We ran DFT (r2SCAN) on CoNiFeCu in Pmm2, #25 (-1.5% biaxial strain in the (001) plane) and found that its net spin moment is 1.3 μB/atom.
We ran PBEsol+SOC on D03 Fe3Al and found that its net spin moment is 1.5 μB/atom. In experiments on it, the saturation moment per atom is 1.3 μB.
We ran SCAN on Fe7AlN2 in P4/mmm, #123 (on the lattice of Fe7InN2) and found that its net spin moment is 1.8 μB/atom.
When Ni2SSe in P-4m2, #115 (on the lattice of Pt2SSe) is calculated with PBEsol+SOC (remark: doubtful), the net spin moment is 0.0 μB/atom.